Formula & Symmetry & System & Functional & Remark & Result \\
\hline
beta-Ga$_2$O$_3$ & - & $\mathrm{S_{O}}$-$\mathrm{S_{O}}$, charge +1, spin 1/2, on the O site with 3 Ga at a mean 1.91 Å and the O site with 3 Ga at a mean 1.91 Å, about Ci symmetry, nucleus: O with 3 Ga at 1.84 to 1.95 Å, 3.14 Å from the atom with the most spin, mean of 2 alike & r2SCAN on HSE06 geometries & this charge is never the stable one; in a test radical the isotropic part was over 25% off the all-electron value & ¹⁷O A$_{iso}$ -7.61 MHz; electron–nuclear dipolar coupling constant T for ¹⁷O (A∥ = A$_{iso}$ + 2T) -2.57 MHz \\
β-Si$_3$N$_4$(0001) with 6.0 NH$_2$/nm² and 6.0 NH/nm² & - & band of the skeletal bend at CH bonded to two C and Ru (mixed with the skeletal bend at Ru bonded to six C and N; skeletal bend at C bonded to O and Ru; the lower in wavenumber of 2 such; 2 modes per cell) at the reacting site after the step Ru(chd)(CO)3 → Ru(chd)(CO)2* + CO (chd = 1,3-cyclohexadiene), lateral cell size 1.5 nm² & PBEsol & not checked against measurements; the product may have lower forms & IR intensity per cell with the field normal to the surface 5.0 km/mol \\
ferroelectric orthorhombic HfO$_2$ & - & $\mathrm{Zr_{Hf}}$-$\mathrm{C_{O}}$, charge +1, spin 1/2, on the O site with 4 Hf at a mean 2.18 Å, about C1 symmetry, nucleus: Hf with 7 O at 2.03 to 2.25 Å, 4.51 Å from the atom with the most spin & PBEsol on HSE06 geometries & the electron may be partly the host's own & local spin population from Voronoi analysis 0.006 electrons \\
α-quartz GeO2 & P3121 & Hf on Ge's site next to P on Ge's site, charge +1, C1 symmetry, local vibrational mode: the 9th highest of 9, in a phonon gap & r2SCAN & - & fractional contribution to the mode's kinetic energy from the smaller contributor of 2 oxygen atoms 1.55 Å from the defect's phosphorus 0.07 \\
the gas-phase ion-pair formation e⁻ + Sc(OH)(OEt)2 → Sc(OH)(OEt)⁺ + OEt⁻ + e⁻ & - & - & ωB97M-V//ωB97X-D3(BJ) & not checked against measurements & thermodynamic threshold energy at 0 K 9.04 eV \\
gaseous PF2Br & - & name: bromodifluorophosphine & binary-encounter-Bethe (BEB) theory on G0W0 levels//ωB97X-D3(BJ) & not checked against measurements & ⟨σ$_{ion}$ v⟩ for Maxwellian electrons at kT_e = 2 eV 1.6e-16 m³/s; ⟨σ$_{ion}$ v⟩ for Maxwellian electrons at kT_e = 3 eV 1.5e-15 m³/s; ⟨σ$_{ion}$ v⟩ for Maxwellian electrons at kT_e = 5 eV 1e-14 m³/s; ⟨σ$_{ion}$ v⟩ for Maxwellian electrons at kT_e = 10 eV 5.7e-14 m³/s \\
H_i near the a-La$_2$O$_3$/a-HfO$_2$ interface & - & amorphous HfO$_2$ layer, 5.2 Å away from interface 1, bonded to 1 oxygen when the charge is +1 and to 3 hafnium when it is -1 & TASK & one site in one model; shallow levels aren't counted & q(E$_F$ = E$_{VBM}$), a-La$_2$O$_3$ 1 e; most stable charge state when E$_F$ lies at the CBM of a-La$_2$O$_3$ -1 e \\
Si$_2$H$_6$* dissociation to SiH$_3$SiH$_2$* + H* on F/Mo(110) with 7.1 F atoms/nm² & - & simulation cell of 1.12 nm² in the surface plane & r2SCAN+rVV10//rev-vdW-DF2 & the same calculation in rev-vdW-DF2 missed its lab check on clean surfaces' barriers; the layer rearranges into a higher form than its reference, and a lower one may exist & transition-state energy referenced to the vapour-phase reactant -4.19 eV \\
zinc-blende GaAs & F-43m & Se on As's site next to a vacancy of Ga, charge -1, spin 1/2, about Cs symmetry, nucleus: Ga with 4 As at 2.43 to 2.48 Å, 2.43 Å from the atom with the most spin, mean of 2 alike & HSE06 & probably depends on the cell's size; rough, as it's sensitive to the k-mesh; the isotropic part lacks core polarization & ⁶⁹Ga isotropic hyperfine coupling -34.9 MHz; axial hyperfine coupling constant b of ⁶⁹Ga (with A∥ = a + 2b) 2.20 MHz \\
the intermediate in the aqueous oxidation of the Si-Si bond of Si(OH)3-SiH2F (a cluster model of silicon) by H2O2 & - & 3 further explicit waters, etchant at 1 mol/L, multistep oxidation; at this point: with the bond whole & ωB97M-V/SMD//B3LYP-D4 & - & Wiberg bond order (WBO) of the silicon–silicon bond to the leaving group 0.87; IAO net charge q(Si) of the central atom 1.47 e; IAO charge on the leaving Si 0.84 e \\
hexagonal NbSi$_2$ & P6$_2$22 & freestanding [10$\bar{1}$0]-oriented nanowire, 0.82 nm in diameter,, 30 atoms/cell, cell formula Nb$_{10}$Si$_{20}$ & r2SCAN & this method missed its lab check on elements' work functions; magnetic here, unlike the bulk, perhaps spuriously & Φ 4.17 eV \\
clean (110) face of GaSb & - & reaction Ga(CH3)3(g) → Ga(CH3)2* + CH3* (dissociative adsorption; Ga(CH3)2 goes to the Sb atom and CH3 to the Ga atom) at two bonded surface atoms (bare Ga and bare Sb), 1.58 nm² slab cell & r2SCAN+rVV10 & this method missed its lab check on barriers & activation barrier from the adsorbed state 0.20 eV; transition-state energy relative to the separated reactants -0.67 eV; ΔE‡_rev 0.56 eV; energetic span of the reaction path (largest rise from any state to a later one) 0.20 eV \\